DFT results

formula; space group; theory; net spin moment [μB/atom]
NiNb₂O₆; P4₂/mnm, #136; r2SCAN+U; 0.00
MnTaS₄; C2/m, #12; r2SCAN+rVV10; 0.64
α-FeSO₄; Cmcm, #63; r2SCAN+U; 0.00
BaSr₂Zn₂Si₂; R3̄m, #166; r2SCAN+rVV10; 0.04
CoB2O4; C2/c; r2SCAN+U; 0.00
LaCrO3; R-3c; r2SCAN+U; 0.00
W2O3I4; P2/m; r2SCAN+U+rVV10; 0.00
Gd2RuO6; C2/c; r2SCAN; 0.00
CuMn(PO₄)₂; P2₁/m, #11; r2SCAN; 0.00
Sr₂FeIr; R3m, #160; r2SCAN+rVV10; 0.00
PdVSe₄; C2/m, #12; r2SCAN+rVV10; 0.00
UReC₂; Pnma, #62; r2SCAN; 0.28
SrV₄O₈; C2/m, #12; r2SCAN+U; 0.46
γ-Ti₃O₅; -; r2SCAN; 0.25
Ruddlesden-Popper Sr₃Mn₂O₇; -; r2SCAN+U; 0.00
TaMoS4; Cm; r2SCAN+rVV10; 0.00